triclinic C$_{9}$H$_{12}$N$_{4}$O$_{4}$S in P-1; HSE; calculated E$_{g}$^dir 3.92 eV; calculated band gap including spin-orbit coupling 3.91 eV